formula & case & method & remark & result \\
\hline
organosilicate glass (SiCOH) with one methyl group to each Si (modelled as Si22C22O33H66) & reaction Si-CH3 + H2 → Si-H + CH4 of one molecule with one Si-CH3 bond, at one 1.85 Å bond picked for a low transition state, with the attacked Si bonded to 2 O and 2 C, and the leaving C to 3 H and 1 Si at angles of 111°, 111° and 113° to the bond & r²SCAN+rVV10 & the glass is a bond-switching model; other bonds change too & transition-state ΔZPE with respect to the free molecule and the bare glass 0.13 eV \\
HfSiO$_4$ glass & reaction Hf-O + NH3 → Hf-NH2 + H-O of one molecule with one Hf-O bond, at one 1.97 Å bond picked for a low transition state and for a low product, with the attacked Hf bonded to 6 O, and the leaving O to 2 Hf at an angle of 107° to the bond & r²SCAN+rVV10 & a learned potential made the glass; other bonds change too; the attacked bond doesn't fully break & transition-state ΔZPE with respect to the free molecule and the bare glass -0.01 eV; zero-point contribution to the energy of reaction (referenced to the isolated molecule and pristine glass) 0.09 eV \\
bare (10-10)-oriented GaN substrate & etch step PF3(g) → F (on 1 Ga) + PF2 (on 1 Ga and 1 N) (PF3 breaking its P-F bond), 0.99 nm² cell & r²SCAN+rVV10 & the saddle covers only a later part of the step & vibrational zero-point correction to the saddle-point energy relative to the infinitely separated reactants 0.04 eV \\
Si$_{32}$C$_{16}$O$_{48}$H$_{32}$ supercell representing OSG (SiCOH) with one CH$_2$ bridge per three oxygen bridges & reaction Si-O + H2O → Si-OH + H-O of one molecule with one Si-O bond, at one 1.63 Å bond picked as typical, with the attacked Si bonded to 2 O and 2 C, and the leaving O to 2 Si at an angle of 145° to the bond & r²SCAN+rVV10 & the glass is a bond-switching model; rough, as the saddle's unstable mode wasn't resolved & transition-state ΔZPE with respect to the free molecule and the bare glass 0.07 eV \\
4H-SiC(000-1) with bilayer-height steps and H termination away from the reaction site & reaction SiCl3CH3(g) → SiCl2CH3* + Cl* (dissociative adsorption) at two neighbouring atoms of a step's edge (bare Si and bare Si), 2.62 nm² cell & r²SCAN+rVV10 & a structure isn't fully relaxed; its electronic state is in doubt & ZPE contribution to the saddle-point energy relative to the separated reactants -0.01 eV; zero-point energy correction to the adsorption energy before reaction 0.01 eV; change in zero-point energy from the separated reactants to the product 0.06 eV \\
hydrogenated a-SiC containing 42 atom % H (Si$_{40}$C$_{44}$H$_{60}$ supercell) & reaction Si-CH3 + H2 → Si-H + CH4 of one molecule with one Si-CH3 bond, at one 1.86 Å bond picked as typical, with the attacked Si bonded to 4 C, and the leaving C to 3 H and 1 Si at angles of 107°, 113° and 114° to the bond & r²SCAN+rVV10 & the glass is a bond-switching model; other bonds change too & transition-state ΔZPE with respect to the free molecule and the bare glass 0.12 eV \\
amorphous Ga2O3 & reaction Ga-O + H2O → Ga-OH + H-O of one molecule with one Ga-O bond, at one 1.82 Å bond picked as typical, with the attacked Ga bonded to 4 O, and the leaving O to 3 Ga at angles of 119° and 133° to the bond & r²SCAN+rVV10 & a learned potential made the glass; other bonds change too; the attacked bond doesn't fully break & transition-state ΔZPE with respect to the free molecule and the bare glass 0.07 eV; zero-point contribution to the energy of reaction (referenced to the isolated molecule and pristine glass) 0.12 eV \\
Si(111) with a monolayer of H (one on each outermost Si atom) & etch step (*Si)3SiH + I(g) → (*Si)3Si• + HI(g) (I• taking H), 1.15 nm² cell & r²SCAN+rVV10 & the saddle may be that of another motion; without the halogen atom's spin-orbit coupling & vibrational zero-point correction to the saddle-point energy relative to the infinitely separated reactants -0.07 eV \\
carbon-doped oxide (SiCOH) with one CH3 for every three Si (amorphous Si$_{30}$C$_{10}$O$_{55}$H$_{30}$ model) & reaction Si-CH3 + H2 → Si-H + CH4 of one molecule with one Si-CH3 bond, at one 1.84 Å bond picked as typical, with the attacked Si bonded to 3 O and 1 C, and the leaving C to 3 H and 1 Si at angles of 111°, 111° and 111° to the bond & r²SCAN+rVV10 & the glass is a bond-switching model; other bonds change too & transition-state ΔZPE with respect to the free molecule and the bare glass 0.14 eV \\
Na$_2$Si$_2$O$_5$ glass & reaction Na-O + H2O → Na-OH + H-O of one molecule with one Na-O bond, at one 2.2 Å bond picked as typical, with the attacked Na bonded to 6 O, and the leaving O to 1 Si and 3 Na at angles of 93°, 103° and 124° to the bond & r²SCAN+rVV10 & a learned potential made the glass; other bonds change too; the attacked bond doesn't fully break & transition-state ΔZPE with respect to the free molecule and the bare glass 0.10 eV; zero-point contribution to the energy of reaction (referenced to the isolated molecule and pristine glass) 0.12 eV \\
amorphous SiBCN with 8% H (modelled as Si28B24N54C8H10) & reaction Si-C + H2 → Si-H + H-C of one molecule with one Si-C bond, at one 1.77 Å bond picked for a low transition state and for a low product, with the attacked Si bonded to 2 N and 1 C, and the leaving C to 1 B and 2 Si at angles of 110° and 117° to the bond & r²SCAN+rVV10 & the glass is a bond-switching model; other bonds change too; this glass's gap and easiest reactions may be those of defects; the attacked bond doesn't fully break & transition-state ΔZPE with respect to the free molecule and the bare glass 0.12 eV; zero-point contribution to the energy of reaction (referenced to the isolated molecule and pristine glass) 0.26 eV \\
amorphous SiO2 of low density & reaction Si-O + HF → Si-F + H-O of one molecule with one Si-O bond, at one 1.62 Å bond picked for a low transition state, with the attacked Si bonded to 4 O, and the leaving O to 2 Si at an angle of 129° to the bond & r²SCAN+rVV10 & the glass is a bond-switching model; the attacked bond doesn't fully break & transition-state ΔZPE with respect to the free molecule and the bare glass -0.01 eV; zero-point contribution to the energy of reaction (referenced to the isolated molecule and pristine glass) 0.11 eV \\
borosilicate glass with four B to 15 Si (modelled as Si30B8O72) & reaction B-O + NH3 → B-NH2 + H-O of one molecule with one B-O bond, at one 1.36 Å bond picked as typical, with the attacked B bonded to 3 O, and the leaving O to 1 B and 1 Si at an angle of 145° to the bond & r²SCAN+rVV10 & the glass is a bond-switching model & transition-state ΔZPE with respect to the free molecule and the bare glass 0.00 eV; zero-point contribution to the energy of reaction (referenced to the isolated molecule and pristine glass) 0.11 eV \\
Si$_2$N$_2$O glass & reaction Si-N + HF → Si-F + H-N of one molecule with one Si-N bond, at one 1.75 Å bond picked as typical, with the attacked Si bonded to 2 O and 2 N, and the leaving N to 3 Si at angles of 131° and 132° to the bond & r²SCAN+rVV10 & a learned potential made the glass; rough, as the saddle's unstable mode wasn't resolved & transition-state ΔZPE with respect to the free molecule and the bare glass 0.03 eV \\
H-free amorphous silicon oxycarbide with 9 at.% C (Si$_{42}$C$_{10}$O$_{64}$ model) & reaction Si-C + H2 → Si-H + H-C of one molecule with one Si-C bond, at one 1.92 Å bond picked as typical, with the attacked Si bonded to 2 O and 2 C, and the leaving C to 4 Si at angles of 100°, 110° and 113° to the bond & r²SCAN+rVV10 & the glass is a bond-switching model; other bonds change too & transition-state ΔZPE with respect to the free molecule and the bare glass 0.14 eV \\
TiN(111), with a full layer of O in the places of the next N, and H on one O in three & reaction OH* + AcOH → OAc* + H2O (AcOH = acetic acid), 0.93 nm² cell & r²SCAN+rVV10 & the saddle may be that of another motion & ZPE correction to E$_{TS}$ (reference: separated reactants) 0.02 eV \\